According to transition-state theory on r2SCAN+rVV10, the reaction Si-O + CH3OH → Si-OCH3 + H-O of one molecule with one Si-O bond in H-containing amorphous SiOCN (11 at.% H, simulated as Si$_{40}$O$_{40}$N$_{18}$C$_{10}$H$_{14}$) (at one 1.6 Å bond picked as typical, with the attacked Si bonded to 3 O and 1 C, and the leaving O to 2 Si at an angle of 120° to the bond) (remark: not checked against measurements; the glass is a bond-switching model; rough, as the saddle's unstable mode wasn't resolved; the attacked bond doesn't fully break; a higher saddle may lie on the way; no tunnelling or back reaction) has a log₁₀ A (pre-exponential factor A in s⁻¹, with zero-point correction, 900 °C) of 10.7.
At the PBEsol level, Al_1 on Cu(110) (remark: the same calculation in r2SCAN+rVV10 missed its lab check on metal adatoms) shows an atomic adsorption energy with respect to the isolated atom (negative means binding) of -4.150 eV.
According to HSE06, a-InGaZnO$_{4}$ with interstitial O (at a site where it rests at charge 0 as a peroxide ion, with O bonded to Ga at 1.87 Å, Zn at 2.24 Å, and O bonded to Zn at 2.02 Å, Zn at 2.17 Å, In at 2.31 Å, Fermi level at the conduction band minimum, against ½O2) (remark: a learned potential made the glass; not checked against measurements, and a related check on crystals missed; one site in one model) has an E$_{form}$, charge state -2 of -0.94 eV.
At the r2SCAN+rVV10//rev-vdW-DF2 level, the reaction Al(N(CH3)2)2F* → Al(N(CH3)2)2* + F* on Al/Ru-terminated RuAl(110) (remark: this method puts whole depositions too far uphill; the slab's lower magnetic state isn't used) shows a reaction energy for separately adsorbed reactants and products of 1.23 eV.
According to rev-vdW-DF2, Cp2MoH2_ads → CpMoH2_ads + Cp_ads on Mo(110) precovered with 11.4 nm⁻² of H (1.75 nm² cell) (remark: this method missed its lab check on clean surfaces' barriers; an adsorbate's ring lies on the surface, and has nearly left its metal; an adsorbed state may be short-lived) has a barrier height from the adsorbed reactant to the transition state of 0.17 eV.
According to r²SCAN, the bound F–vacancy pair, with the vacancy on the W site, in tungsten carbide (space group P$\bar{6}$m2) (F next to 2 W and 6 C) (remark: rough, from a coarse k-mesh) has a trace of the relaxation volume tensor of 2.6 Å3.
At the HSE06 level, B on C's site next to O on C's site in C (space group Fd-3m) (charge 0, spin 1/2, about Cs symmetry, nucleus: C with 4 C at 1.48 to 1.54 Å, 1.48 Å from the atom with the most spin, mean of 2 alike) shows a smallest-magnitude principal component of the carbon-13 HFC tensor of -26.2 MHz, a ¹³C hyperfine tensor eigenvalue with the second-largest absolute value of -28.7 MHz, a principal ¹³C hyperfine coupling constant of largest magnitude of -30.2 MHz and a core spin-polarisation contribution to the ¹³C Fermi contact term of 3.32 MHz.
At the HSE06-D3(BJ)//r2SCAN+rVV10 level, the reaction O-In(acac)2* + H2O → O-In(OH)(acac)* + Hacac (co-reactant's ligand exchange; following O-H* + In(acac)3 → O-In(acac)2* + Hacac; the grafted In is bonded to one O and two OH of the surface) on OH-terminated β-Ga$_{2}$O$_{3}$(010) with 5.8 terminal OH/nm² plus 5.8 bridging OH/nm² (1.37 nm² cell) (remark: r2SCAN+rVV10 missed its lab check on barriers; a higher saddle may lie on the way; a lower path may exist; the barrier may be largely the molecule's release from another site; the reference surface relaxed to a lower form) shows an activation barrier relative to the adsorbed state of 1.69 eV, a TS energy vs. separated reactants of 0.82 eV and a reverse barrier from an intermediate of 0.41 eV.
According to r²SCAN, a Pt atom occupying a Hf lattice site ($\mathrm{Pt_{Hf}}$) in hafnium diboride (space group P6/mmm) has a Pt Bader charge of -0.46 e, a Pt magnetic moment of 0 μB, a trace of the relaxation volume tensor of 2.3 Å3 and a closest Pt-B contact of 2.25 Å.
According to transition-state theory on r2SCAN+rVV10, H_1 on Nb(100) (remark: this method missed its lab check on barriers) has a hopping rate per path in the easiest direction at 25 °C of 9e+08 s⁻¹, a hopping rate per path in the easiest direction at 100 °C of 6.2e+09 s⁻¹, a hopping rate per path in the easiest direction at 250 °C of 5.8e+10 s⁻¹ and a hopping rate per path in the easiest direction at 400 °C of 2e+11 s⁻¹.
According to DD-r2SCAN, an As atom occupying an O lattice site ($\mathrm{As_{O}}$) in alpha-alumina (net spin 0 μB at charge +3 and 1 μB at charge +2, in a metastable form at charge +2) (remark: it has rearranged away from the named sites; one charge is never the lowest (negative U); such values missed their lab check) has a 0 K emission peak width (FWHM) for capture of a CBM electron by the +3 charge state of 0.68 eV and an emission linewidth at 0 K for hole capture by the +2 charge state of 0.72 eV.
According to HSE06 on r2SCAN geometries, GaAlAs$_{2}$ (space group P-4m2) with 6.25% of the As atoms replaced by Te (1.4×10²¹ cm⁻³) (ordered alloy, periodic array of neutral dopants, at the undoped r2SCAN lattice, no spin-orbit coupling) (remark: this method missed its lab check) has an electron optical mass parallel to c for the rigid-band host at equal carrier concentration of 0.390 m_e and an optical effective mass perpendicular to the c axis (undoped host, rigid bands, same electron concentration) of 0.341 m_e.
According to HSE06 on r2SCAN geometries, 4H-SiC (P63mc) with S on 1.56% of the Si sites (7.6×10²⁰ cm⁻³) (periodic array of neutral dopants, site beside 4 C (hexagonal), at the undoped r2SCAN lattice, site symmetry m, no spin-orbit coupling) (remark: not checked against measurements; another form is close in energy, and other methods may prefer it; one dopant per cell can't show mixed charge states) has a number of mobile carriers per dopant in the bands of the host of 0.00.
At the HISS level, Ni on B's site in BN (space group F-43m) (net spin 3 μB at charge 0 and 2 μB at charge -1) (remark: such values missed their lab check) shows an E$_{em}$^vert (e⁻ capture, initial q = 0) of 3.25 eV, a vertical photoionisation energy for electron release from charge state -1 of 4.24 eV, a classical (Franck-Condon) emission energy for radiative hole capture at charge -1 of 2.41 eV and an optical ionization energy (vertical) for hole detrapping from charge 0 of 3.40 eV.
According to r²SCAN, the bound Cl–vacancy pair, with the vacancy on the C site, in hafnium carbide (space group Fm$\bar{3}$m) (Cl next to 6 Hf, including the vacancy's formation, Cl taken from HCl with release of H2, removed C referred to the pure element) (remark: not checked against measurements) has an energy of solution ΔE$_{sol}$ (ZPE not included) of 1.30 eV and a heat of solution with zero-point correction of 1.31 eV.
According to r²SCAN, a Zn atom (bonded to 4 O; 3.54 Å from the defect) at an O vacancy (charge 0; the missing O was bonded to 1 In and 2 Zn; nearest metals Zn at 1.9 Å, Zn at 2.0 Å, Ga at 2.7 Å, In at 2.7 Å and Zn at 3.5 Å) in amorphous In-Ga-Zn oxide (In:Ga:Zn = 1:1:2) (remark: such values missed their lab check; a learned potential made the glass) has a ⁶⁷Zn quadrupolar coupling constant C_Q of 41.8 MHz and a quadrupole asymmetry parameter η of 0.20.
According to B3LYP-D4/C-PCM, the fifth transition state in the aqueous cleavage of the Si-N bond of SiF3-N(SiH3)2 (a cluster model of silicon nitride) by HF (6 further explicit waters, etchant at 1 mol/L, associative path; at this point: Si-N breaks) has a Si–N distance to the leaving group of 2.922 Å and a modulus of the imaginary frequency ω$_{i}$ of 63 cm^-1.
According to HSE06, a defect pair of a N vacancy and a Hf atom occupying a Si lattice site ($\mathrm{V_{N}}$–$\mathrm{Hf_{Si}}$) in beta-silicon nitride (space group P6$_{3}$/m) (on the N site with 3 Si neighbours at a mean 1.74 Å, net spin 1 μB at charge -2 and 0 μB at charge -3) (remark: such values missed their lab check) has a relaxation energy in charge state -2, from the equilibrium geometry of charge state -3 of 1.16 eV, a HR factor, q = -2, starting at the q = -3 geometry of 21, a ħω_eff, charge state q = -2, along the -2/-3 configuration coordinate of 48 meV, a relaxation energy in charge state -3, from the equilibrium geometry of charge state -2 of 0.71 eV, a HR factor, q = -3, starting at the q = -2 geometry of 16 and a ħω_eff, charge state q = -3, along the -2/-3 configuration coordinate of 35 meV.
According to r2SCAN+rVV10, SiH$_{2}$I$_{2}$ at the θ-TaN(0001) surface, fully NH-terminated on the next N sites (coverage 1.12 per nm², intact) (remark: an idealized termination; at best metastable, as a reacted form is lower in r2SCAN+rVV10) has an energy cost of deforming the surface to its adsorbed geometry of 0.01 eV, a distortion energy of the adsorbate, E$_{dist}$,ads of 0.00 eV, an adsorbate-surface interaction energy relative to the deformed fragments of -0.49 eV, an adsorption energy contribution from nonlocal vdW correlation of -0.38 eV, a ΔZPE of adsorption of 0.01 eV and a highest-frequency harmonic mode of the adsorbate of 2253 cm^-1.
At the PBEsol on r2SCAN geometries level, Os migration by the vacancy mechanism in MoP (space group P-6m2) (on P's site, paired with a vacancy of P) (remark: not checked against measurements; an upper bound; activation energies built on it missed their lab check) shows an E$_{m}$ in the (001) plane of 2.27 eV, an upper limit on the migration energy for diffusion in all three dimensions of 3.63 eV and a peak energy of the highest impurity–vacancy exchange step, measured from the most strongly bound impurity–vacancy pair of 1.92 eV.
At the r2SCAN+rVV10 level, a ferroelectric Pca2_1 Hf$_{0.5}$Zr$_{0.5}$O$_{2}$(001) film sandwiched between W(110) electrodes under short-circuit conditions (8 cation planes thick, ordered alloy, bcc W strained to fit the film, abrupt single-domain model, polarization counted from cubic fluorite, with Ti in place of the metal of the electrode's first plane at its top interface, polarized toward the top interface, at the interface that the polarization points away from) (remark: not checked against measurements) shows an interlayer spacing between the last cation layer of the film and the first electrode layer of 2.75 Å, a buckling Δz of the first electrode plane of 0.23 Å, an electrode Bader charge (half nearest the interface) of 2.87 e/nm², a mean QTAIM charge of the outermost O atoms in the film of -1.26 e and a maximum vertical offset Δz of the film's O from its outermost cations (positive toward the electrode) of 1.44 Å.
According to HISS, a Si DB backed by three Si atoms near the Si(001)/HfO$_{2}$ interface (0.6 Å into the Si from interface 1, the upper (001) face of Si against HfO2, total charge 0, reaction: Si• + HCl → Si-Cl + H) (remark: one path at one site in one model; the bonds that change differ from those named; the released atom ends up bonded, not free; not checked against measurements) has a formation energy of the initial state from the neutral dangling bond and gas-phase HCl of 1.37 eV, a TS energy referenced to the separated reactants, neutral dangling bond and gas-phase HCl of 1.49 eV and a final-state energy, E$_{FS}$, with the bare neutral dangling bond and HCl in the gas phase as the energy zero of -0.21 eV.
At the RPBE//r2SCAN+rVV10 level, the ligand transfer F* + TiCl4 → Cl* + TiFCl3, which hands Cl to a top Y atom (originally bonded to 8 F) on YF$_{3}$(010) (1.66 nm² cell) (remark: r2SCAN+rVV10 missed its lab check on barriers; a higher saddle may lie on the way; a lower path may exist; the saddle may be that of another motion) shows a barrier height measured from the initial state of the reaction path of 0.25 eV, an E$_{TS}$ relative to the separated reactants of 0.76 eV and an activation energy of the reverse reaction, measured from the adsorbed products of 0.34 eV.
According to r2SCAN+rVV10, the band of the bend of IrH bonded to 9 Ir (the lower in wavenumber of 2 such; one mode per cell) at the reacting site before the step Br* + H* → HBr (earlier: HBr dissociates at a bond to H) on clean (111) surface of iridium (1.0 nm² cell) (remark: not checked against measurements) has an infrared band strength per cell for out-of-plane polarisation of 0.0 km/mol.